bare Ru(0001) versus amorphous SiO2 with 4.1 OH per nm², initial uptake of (2,4-dimethylpentadienyl)(ethylcyclopentadienyl)ruthenium after the inhibitor butanal (100 Pa; a full layer wherever it stays), precursor at 10 Pa / transition-state theory on rev-vdW-DF2//r²SCAN+rVV10 (no better than guessing on published processes) (remark: this method missed its lab check on sticking probabilities; first steps on ideal surfaces, not a film's selectivity; one patch of a glass that a learned potential made; the slab has a lower form; this approach missed its lab check on selectivity; uptake on Ru(0001) may be too high; uptake on SiO2 is rough) / log10 of the uptake rate on Ru(0001) over that on SiO2 (250 °C): -3.7 / log10 of the uptake rate on Ru(0001) over that on SiO2 (350 °C): -4.1